{"formula": "Pt/Ir/Ru(0001) at −2% strain, 150 °C", "xc": "RPBE", "εd [eV]": -2.73, "E_exch with layer 2 (minimum) [eV]": 0.75, "adsorption energy of CO [eV]": -0.799}
{"formula": "(101) BaHo2PdO5 surface", "sg": "P4/mbm", "xc": "r2SCAN", "surface energy γ [J m⁻²]": 1.37}
{"formula": "CdCl2", "sg": "P-3m1", "xc": "r2SCAN+rVV10", "formation energy [eV atom⁻¹]": -1.43, "expt.": "CdCl2 (C19, R-3m): formation enthalpy -389 kJ/mol (298 K)"}
{"formula": "BaB2O4", "sg": "Pbcn", "xc": "r2SCAN", "calculated density [g/cm^3]": 3.75, "formation energy ΔEcp relative to the most competing phases [meV/atom]": 9, "cohesive energy (E_coh) [eV atom⁻¹]": 6.57, "expt.": "BaB2O4 (R3c): density 3.74 g/cm³"}
{"formula": "EuOs2P2", "sg": "I4/mmm", "xc": "r2SCAN", "formation energy [eV atom⁻¹]": -0.79}
{"formula": "Ti2TcCo", "sg": "Fm-3m", "xc": "r2SCAN", "mean atomic volume [A^3/atom]": 13.9}
{"formula": "PuAl4", "sg": "Imma", "xc": "r2SCAN", "magnetic moment [μB/atom]": 0.00}
{"formula": "Rb3WO4F", "sg": "I4/mcm", "xc": "PBEsol", "calculated density [g/cm^3]": 4.84}